Computed values

| Crystal | Space group | System | expt. | Functional | Remark | Result |
|---|---|---|---|---|---|---|
| fluorite-type NiSi₂ | - | - | - | PBE | - | density of states within about 0.2 eV of the Fermi level 0.304 states/eV per atom; mean Fermi velocity 6.852 10⁵ m/s |
| (001) orthorhombic HfMoSi surface | No. 62 | 12.2 Å thick film | - | PBEsol | - | surface energy 2.65 J/m2 |
| tetragonal LaY₇O₈H₈ | No. 99 | - | - | PBE | - | density 4.785 g/cm³; mean distance to the nearest neighbour 2.291 Å; lattice constant a 7.614 Å; lattice constant c 5.371 Å; mean distance from La to its 8 nearest neighbours 2.408 Å; mean distance from Y to its 8 nearest neighbours 2.327 Å |
| theta-Al2O3 | C2/m | (100) surface, 5.7 Å film | Al2O3 (phase not stated): electron affinity = 1.92 eV | PBE+D3(BJ) | - | electron affinity 2.48 eV |
| shandite Rh3Sn2S2 | R-3m | P substituting for S, 1 in 8 | - | PET-OMAD-S (machine-learned potential) | - | substitution energy 0.16 eV |
| orthorhombic Ge₂TeSe | No. 26 | ultrathin sheet, 1L | - | vdW-DF-cx | doubtful | electron affinity 3.55 eV |
| monoclinic Ti₄CN₃ | No. 12 | - | - | PBEsol | - | volume 9.4 Å³/atom |
| triclinic LuScSiGeO₇ | No. 1 | - | - | r2SCAN | doubtful: it includes the strain energy of another functional's geometry | energy of mixing from LuScSi2O7 and LuScGe2O7 in the C2 structure 6.446 meV/atom |
| In2Ga3AlAs3P3 | P1 | - | - | GFN1-xTB (tight binding) | - | transverse speed of sound in a polycrystal 2.513 km/s; elastic Debye temperature 292.1 K |
| (100) orthorhombic Ca₃Au surface | No. 62 | 11.7 Å thick film | - | r2SCAN | - | work function 2.82 eV |
| orthorhombic FeNiB₂ | No. 31 | - | - | PBEsol | doubtful | density of states within about 0.2 eV of the Fermi level 0.378 states/eV per atom |
| monoclinic WMoS₂Se₂ | No. 6 | - | - | GFN1-xTB (tight binding) | - | bulk modulus 54 GPa |